First-principles data

compound & symmetry & case & functional & remark & result \\
\hline
Sc3RuAg2 & - & (110) film, about 9 Å thick (on the ordered crystal's own axes), with Cu for the outermost Ag & r²SCAN & - & E_vac − EF 3.6 eV \\
rhombohedral calcium bismuth oxide (CaBiO3) & R3, rhombohedral & substitutional Na on the Ca site (NaCa) (site 2 of 2), 12.5% Na & HSE & - & calculated largest eigenvalue gap in the neighborhood of the Fermi level 2.303 eV; net spin magnetisation per cell 1 Bohr magnetons; maximum spin magnetic moment on a single atom 0.071 Bohr magnetons \\
orthorhombic AuCu2Zn intermetallic & Pmm2, orthorhombic & (110) surface plane, 10.8 Å film & r²SCAN+SOC & - & DOS within ~0.2 eV of EF 0.337 states/eV per atom \\
orthorhombic CaAuAl intermetallic & Pnma, orthorhombic & neutral Au self-interstitial (Au_i), 24-atom cell & GGA-PBEsol & - & DOS within ~0.4 eV of EF 0.457 states/eV per atom \\
Zr6SnBi2 & P-62m & - & HSE & - & calculated bandgap 0.0 eV \\
cubic ScZrRuFe intermetallic & F-43m, cubic & - & r²SCAN & doubtful: it includes the strain energy of another functional's geometry & formation energy from the elements -0.3 eV atom⁻¹ \\
tetragonal magnesium mercury zinc selenide (Mg2HgZnSe4) & I-42m, tetragonal & - & GGA-PBEsol & - & elastic stiffness constant C13 45.79 GPa; elastic stiffness constant C33 64.79 GPa; elastic stiffness constant C44 23.66 GPa; Poisson's ratio (Voigt–Reuss–Hill average) 0.354; polycrystalline longitudinal sound velocity 3.862 km/s; polycrystalline transverse sound velocity 1.836 km/s \\
tetragonal W2RuPt intermetallic & I4/mmm, tetragonal & neutral antisite Pt on the W sublattice (PtW), 32-atom cell & r²SCAN & - & mean radial displacement of the defect's first coordination shell (positive outward) 0.011 angstrom; largest atomic shift in the host crystal 0.029 angstrom \\
LaPt3Al2 & Cmcm & neutral La interstitial, 24-atom cell, from the pure elements & OFR2 & doubtful: it includes the strain energy of another functional's geometry & energy of formation 1.4 eV \\
orthorhombic Ag5Al7 intermetallic & Cmmm, orthorhombic & - & SevenNet-0 (machine-learned potential) & - & bulk modulus B0 89 GPa \\
tetragonal scandium titanium bismuth antimonide (Sc2Ti2BiSb) & I4mm, tetragonal & substitutional Pb on the Sb site (PbSb), 1 in 5 & LDA & - & DOS within ~0.4 eV of EF 1.196 states/eV per atom \\
RuFeCoGa & F-43m & Pd substituting for Co, 1 in 8 & r²SCAN & - & DOS within ~0.4 eV of EF 0.550 states/eV per atom; spin polarisation of the electronic states near the Fermi level -16.03 %; maximum spin magnetic moment on a single atom 3.064 Bohr magnetons \\
tetragonal TiIrCoAl intermetallic & P4mm, tetragonal & (110) surface plane, 4.3 Å film & SG4 & - & E_vac − EF 4.6 eV \\
calcium magnesium fluoride (CaMgF4) & - & (001) surface slab, about 8 Å thick (on the ordered crystal's own axes), with Cl for the outermost F & HSEsol & - & electron affinity χ 1.8 eV \\
rhombohedral Cd6HgS5Se2 & R3m, rhombohedral & neutral S vacancy defect (VS) (site 3 of 5), 42-atom cell & revPBE0 & - & calculated largest eigenvalue gap in the neighborhood of the Fermi level 1.869 eV; calculated electronic gap between occupied and empty levels 1.869 eV \\
triclinic SrAu2SnSeS3 & P1, triclinic & - & r²SCANh & - & calculated bandgap 1.5 eV \\